First-principles data

## AlSb, silver in an interstitial position (Ag_i)
r2SCAN+rVV10 results
remark: the guest may have taken a host atom's site; this charge state isn't settled
net atomic charge of Ag from Bader analysis, defect charge state -1: -0.37 e